Simulation summary

According to HSE06@PBE, Na2ZnGeO4 (C222_1) has a calculated lowest direct band-gap energy E_dir of 4.561 eV.
According to HSEsol, the (11-20) ordered AlP0.5Sb0.5 surface (P3m1) (8.2 Å thin film) has a calculated lowest direct band-gap energy E_dir of 1.837 eV.